Calculated properties

Task: estimate the r2SCAN result for rhombohedral HfTa<sub>2</sub>WC<sub>3</sub> (#160).
Answer: cell volume per atom 12.4 Å³/atom

Q: What does OFR2 give for cubic TaPt (#221)?
A: The spectral reflectance at 589 nm is 81.38 %, the real refractive index (589 nm) is 0.668, the optical extinction coefficient at a wavelength of 589 nm is 3.401, the real refractive index (193 nm) is 1.901 and the optical extinction coefficient at a wavelength of 193 nm is 2.874.

Q: What does r2SCAN give for orthorhombic Ba<sub>4</sub>NiAgO<sub>8</sub> (#65)?
A: The mass density is 6.510 g/cm3, the ⟨d<sub>NN</sub>⟩ is 2.163 Å, the lattice parameter a is 5.752 Å, the b is 13.01 Å, the lattice parameter c is 5.751 Å and the average distance from the Ni site to its 6 nearest neighbors is 1.918 Å.

Q: What does SevenNet-l3i5 (machine-learned potential) give for monoclinic Pd<sub>2</sub>AuIn<sub>4</sub> (#12)?
A: The Voigt–Reuss–Hill shear modulus is 11.98 GPa, the aggregate Young's modulus Y (VRH) is 34.08 GPa, the isotropic Poisson ratio (VRH) is 0.422, the longitudinal wave speed c<sub>L</sub> in a polycrystal is 3.111 km/s, the isotropic aggregate V<sub>S</sub> is 1.143 km/s and the elastic Debye temperature θ<sub>D</sub> is 136.9 K.